First-principles data

Calculations on AuRb₅O₂Te (P4/mmm) with PBEsol yield a G_Hill of 10.11 GPa, a Young's modulus (Voigt–Reuss–Hill average) of 26.34 GPa, an elastic stiffness c11 of 40.39 GPa, an elastic stiffness c12 of 8.20 GPa and an elastic stiffness c13 of 13.19 GPa.
Calculations on Mo₂NbSi₆ (C222) with PBEsol yield a lowest ω_opt(Γ) (< 0 if imaginary) of 176.9 cm^-1.